DFT results

At the r²SCAN+rVV10 level, a surface O atom (bonded to Si, and to Sb of the adsorbate; 0.4 Å below the adsorbate-free surface's top heavy atom) beside the adsorbed product of the step O-H* + Sb(NMe2)3 → O-Sb(NMe2)2* + HNMe2 on α-cristobalite SiO2(101) with 4.9 Q³ silanols/nm² (coverage 0.61 per nm²) (remark: the product may have lower forms) shows a bond length O-Si of 1.61 Å and a bond length O-Sb (to the adsorbate) of 1.97 Å.